PBE0-D4//rev-vdW-DF2 run on solid Ru(C17H29)(CO)2H (C17H29 has SMILES CC(C)c1c[c-](C(C)C)c(C(C)C)c1C(C)C), molecular crystal, space group C2/c, 4 formula units per primitive cell, an ordered model of a disordered crystal (remark: the same calculation in rev-vdW-DF2 missed its lab check on differences between like compounds) finished: static sublimation energy (no vibrations) = 98.1 kJ/mol, sublimation enthalpy at 298 K = 93.6 kJ/mol, D4 dispersion part of the static sublimation energy = 112.3 kJ/mol
HSE06 on r2SCAN geometries run on a-InZnO (In:Zn = 1:2), Zn atom (bonded to 4 O at 1.94 to 2.02 Å), undefected host, quenched structure no. 3 (remark: such values missed their lab check; a learned potential made the glass) finished: quadrupole coupling C_Q of ⁶⁷Zn = 16.8 MHz
r2SCAN run on non-crystalline In–Ga–Zn oxide with [In]:[Ga]:[Zn] = 3:1:1, O atom (bonded to 2 In and 1 Ga; 2.44 Å from the defect) at an O vacancy holding one H (charge -1; as H on metal; the missing O was bonded to 4 In; nearest metals In at 2.1 Å, In at 2.1 Å, In at 2.5 Å, In at 2.6 Å and In at 2.8 Å) (remark: not checked against measurements; a learned potential made the glass; it may ionize in a larger cell; metals trap two of the electrons, and in HSE06 such forms are almost never as stable as charge +1; without the cell's charged background, about 0.2 eV higher per unit of positive charge; with the core hole its sign may differ) finished: initial-state O 1s binding-energy shift (relative to its element's mean in the defect-free film) = -0.22 eV, initial-state O 1s binding-energy shift (relative to the same atom without the defect) = 0.05 eV
r2SCAN run on ZrSi2 (space group Cmcm), Ni diffusion via vacancies, substitutional on the Si site, bound to V_Si, lattice parameters c < a < b finished: Bader charge of Ni (in the lowest state) = -1.09 e, magnetic moment of Ni (in the lowest state) = 0 μB, relaxation volume (in the lowest state) = 0.1 Å³, shortest Ni-Si distance (in the lowest state) = 2.18 Å
RPBE ΔSCF on r2SCAN+rVV10 geometries run on bare W(110), C atom (bonded to H, 2 C and Ru, and to W of the surface; one of 2 alike) of intact adsorbed RuCp2, coverage 0.88 per nm² (remark: its lab check passed, but had no case like this; partly dissociated, with a bond stretched by over 18%) finished: core-level C 1s binding energy (from the Fermi level, calibrated to one measured line) = 284.34 eV
optB88-vdW//rev-vdW-DF2 run on elementary step SiH(CH3)3* → Si(CH3)3* + H* on Br-covered Mo(110) with 5.3 preadsorbed Br atoms per nm², 1.12 nm² surface supercell (remark: the same calculation in rev-vdW-DF2 missed its lab check on clean surfaces' barriers; the layer rearranges into a higher form than its reference, and a lower one may exist; any barrier to entering the layer is left out) finished: energy of the transition state relative to the gas-phase reactant = -0.30 eV
r2SCAN molecular dynamics run on initially bare Cu(111), then modified (added H: 9.1 per nm²), recoil ejection of CuH from the surface, kick along the outward normal to the group CuH as a whole with ligands that it shared with its neighbours, which has 9 Cu-Cu, 1 Cu-H and 2 H-Cu bonds to the surface and whose Cu lies 0.93 Å below the highest atom, 0.66 nm² cell at 0 K (remark: this method missed its lab check on differences between elements' cohesive energies; it passes close to another atom) finished: threshold recoil energy (at which the Cu leaves as Cu) = 5.30 eV
r2SCAN+rVV10 run on a rearranged form of bare monoclinic ZrO2(001), after replacing 11.2 O per nm² by S, 1.07 nm² cell (remark: a rebuilt layer, which a real surface needn't reach; from a provisional projection) finished: mean ICOHP of the intact back bonds to O before the modification (surface Zr bonded to 1 S of the added atoms) = -4.07 eV, mean ICOHP of the intact back bonds to O after the modification (surface Zr bonded to 1 S of the added atoms) = -4.18 eV
DD-PBE0 on HSE06 geometries run on α-Al2O3, Hf–La complex (Hf_Al–La_Al), charge +2, spin 1/2, about C1 symmetry, nucleus: Al with 6 O at 1.77 to 2.23 Å, 2.23 Å from the atom with the most spin finished: quadrupole coupling eQVzz/h of ²⁷Al = -8.28 MHz, net spin on the atom (in its Voronoi cell) = -0.007 electrons
HSE06 (partly with r2SCAN force constants) + T-matrix and Boltzmann transport run on β-Ga2O3 (space group C2/m), Se on O's site, threefold (two octahedral Ga neighbors) O site, charge +2, Se relaxed off the site, no free-carrier scattering, averaged over directions (remark: the same calculation in r2SCAN missed its lab check on dopants that give free carriers; the defect's scattering is probably a little low) finished: lattice thermal conductivity at 300 K (1e17 defects/cm³) = 16.2 W/(m K), lattice thermal conductivity at 300 K (1e18 defects/cm³) = 16.2 W/(m K), lattice thermal conductivity at 300 K (1e19 defects/cm³) = 15.5 W/(m K), lattice thermal conductivity at 300 K (1e20 defects/cm³) = 12.0 W/(m K), lattice thermal conductivity at 300 K (1e21 defects/cm³) = 6.02 W/(m K)
r2SCAN on r2SCAN+rVV10 geometries run on Sb-doped 2H-WSe2 (P63/mmc, 6.25% of Se sites substituted, 2.0×10²¹ cm⁻³), ordered uncharged dopants in a bulk layered crystal, r2SCAN+rVV10-optimized lattice of the undoped material, spin-orbit effects ignored (remark: not checked against measurements) finished: Fermi level below the valence band edge (undoped host with as many holes in rigid bands) = 0.456 eV, density of states at the Fermi level (undoped host with as many holes in rigid bands) = 1.2e+22 per eV per cm³
r2SCAN-D4/SMD//B3LYP-D4 run on aqueous-phase H2O2 oxidation of the SiF3-SiH2OH cluster model of Si at its Si-Si bond, stepwise oxidation mechanism, 3 additional explicit waters, etchant concentration 1 mol/L (remark: this method missed its lab check; in ωB97M-V/SMD it lies below a neighboring minimum, so is no barrier from that side) finished: Gibbs energy of the second transition state relative to the separated reactants (H transfer, 25 °C) = 6.4 kJ/mol
transition-state theory on RPBE with r2SCAN+rVV10's prefactor run on a single N adatom on Zn(0001) (remark: the same calculation in r2SCAN+rVV10 missed its lab check on barriers) finished: rate per path of hopping in the easiest direction (25 °C) = 4400 s⁻¹, rate per path of hopping in the easiest direction (100 °C) = 350000 s⁻¹, rate per path of hopping in the easiest direction (250 °C) = 5.4e+07 s⁻¹, rate per path of hopping in the easiest direction (400 °C) = 8.9e+08 s⁻¹
PBEsol ΔSCF on r2SCAN geometries run on GaAs, S–Zn complex (S_As–Zn_Ga), charge 0, atom: As with 1 Zn at 2.43 Å and 3 Ga at 2.43 to 2.44 Å, 2.4 Å from the defect (remark: such values missed their lab check; one k-point can split like atoms by about 0.3 eV) finished: core-level As 3d binding-energy shift (relative to the perfect crystal) = -0.23 eV
r2SCAN run on interstitial C at the coincidence interface of Si-terminated CoSi2(111) with Ti(0001), one solute atom per 0.86 nm², matched at 7:12 surface cells, rotated by 10.9°, Ti strained by -2.2% and -2.2% (remark: not checked against measurements; an idealized interface, with no sites tried inside the Ti; the partner has distorted; it's nearly two separate defects in one place; it has slipped into the other material's first layer; the host has moments that may be an artifact; the interface was relaxed in a higher electronic state) finished: segregation energy from its most stable form, which pushes one Co off its site into an interstice, in bulk CoSi2 (negative if bound) (most stable site) = -4.46 eV
r2SCAN on HSE06 geometries run on tetragonal SrTiO3 (space group I4/mcm), Ir dopant on a Ti site (Ir_Ti), charge +1, spin 1, about C1 symmetry, nucleus: O with 1 Ti at 1.94 Å, 1 Ir at 1.98 Å and 2 Sr at 2.68 to 2.69 Å, 1.98 Å from the atom with the most spin (remark: some of the distortion may be the host's own; in a test radical the isotropic part was over 25% off the all-electron value) finished: isotropic ¹⁷O hyperfine coupling a = -2.62 MHz, axial ¹⁷O hyperfine coupling b (A∥ = a + 2b) = -3.95 MHz
rev-vdW-DF2 run on Fe cluster of 4 atoms on β-Si3N4(10-10) carrying 4.5 NH2/nm² and 4.5 NH/nm², most favorable adsorption geometry found, cluster unreacted with the surface (remark: the same calculation in r2SCAN+rVV10 missed its lab check; an atom lies within the surface; rests on an intact structure that is metastable against reacting with the surface) finished: energy per atom relative to the bulk metal = 2.21 eV, binding energy per atom against free atoms (positive if bound) = 2.82 eV, energy to split into adsorbed clusters of 2 and 2 atoms = 3.00 eV
r2SCAN ΔSCF on r2SCAN+rVV10 geometries run on bare Ta(110), C atom (bonded to H and 2 C, and to 2 Ta of the surface) of intact adsorbed hexafluoroacetylacetone (enol), coverage 0.81 per nm² (remark: not checked against measurements) finished: core-level C 1s binding-energy shift (relative to C bonded to H and 2 C in gaseous Hhfac, after adding the adsorbate-free surface's work function) = -2.48 eV, initial-state part of the C 1s shift (relative to C bonded to H and 2 C in gaseous Hhfac, after adding the adsorbate-free surface's work function) = 0.49 eV, final-state (screening) part of the C 1s shift (relative to C bonded to H and 2 C in gaseous Hhfac, after adding the adsorbate-free surface's work function) = -2.97 eV
HSE06 on r2SCAN geometries run on amorphous In-Zn oxide (In:Zn = 5:1), O atom (bonded to 4 In at 2.08 to 2.27 Å), defect-free, quenched sample 5 (remark: such values missed their lab check; a learned potential made the glass; the sign means little, as η is near 1) finished: quadrupole coupling C_Q of ¹⁷O = 2.70 MHz
ωB97X-D3(BJ) run on gaseous Te(OiPr)2⁻, doublet, anion of: diisopropoxotellurium finished: Hirshfeld charge on the Te atom = -0.03 e, Hirshfeld charge on each isopropoxo ligand = -0.48 e, Hirshfeld spin population on the Te atom = 0.76, Hirshfeld spin population on each isopropoxo ligand = 0.12
DD-PBE0 on HSE06 geometries run on GaN, Ir dopant on a Ga site (Ir_Ga), charge +1, spin 1/2, about Cs symmetry, nucleus: Ga with 4 N at 1.93 to 1.99 Å, 3.13 Å from the atom with the most spin, mean of 2 alike finished: quadrupole coupling eQVzz/h of ⁶⁹Ga = 14.6 MHz, net spin on the atom (in its Voronoi cell) = 0.000 electrons
RPBE//rev-vdW-DF2 run on reaction NH3* → NH2* + H* on Ir(111) precovered with 1.9 hfac per nm², 1.61 nm² cell, hfac: hexafluoroacetylacetonate finished: activation barrier from the adsorbed reactant = 1.63 eV
optB88-vdW//rev-vdW-DF2 run on O3 on Rh(211) in the presence of preadsorbed Cp (1.7 × 10¹⁴ cm⁻²), 1.78 nm² surface supercell (remark: the same calculation in rev-vdW-DF2 missed its lab check on clean surfaces; an adsorbed state may be short-lived; it may split as it lands; the search may have missed a lower arrangement of the layer) finished: adsorption energy (negative if bound) = -3.35 eV
r2SCAN on HSE06 geometries run on MgO, B–Sc complex (B_Mg–Sc_Mg), charge +1, spin 1/2, about Cs symmetry, nucleus: Mg with 6 O at 2.04 to 2.12 Å and 1 B at 2.53 Å, 2.53 Å from the atom with the most spin finished: quadrupole coupling eQVzz/h of ²⁵Mg = -1.47 MHz, net spin on the atom (in its Voronoi cell) = 0.006 electrons